Simulation summary

When undoped AlP (F-43m) is measured, the band gap is 2.43 eV. At the revPBE level, neutral Al(P) in zinc blende AlP [F-43m] (54-atom supercell) shows a computed widest gap near the Fermi level of 0.277 eV and a computed gap between filled and empty levels of 0.000 eV.
At the PBE0 level, a neutral Ti-on-Si antisite (site 2 of 2) in TiSiC2 [P3m1] (under -1.5% of biaxial strain in the (0001) plane (on the ordered crystal's own axes), 32-atom cell) shows a computed widest gap near the Fermi level of 2.633 eV and a computed gap between filled and empty levels of 2.633 eV.